Calculated properties

We ran r²SCAN+rVV10 on a surface Co atom (bonded to 7 Si, and to Ti of the adsorbate; 0.4 Å below the adsorbate-free surface's top heavy atom) beside intact adsorbed TiCl4 on CoSi2(111) (bare, Si-Co-Si termination) (surface concentration Γ = 0.91 nm⁻²) (remark: at best metastable, as a reacted form is lower) and found that its length of the shortest cobalt–silicon bond is 2.24 Å, its distance from Co to its farthest bonded Si neighbor is 2.46 Å and its d(Co–Ti_ads) is 2.43 Å.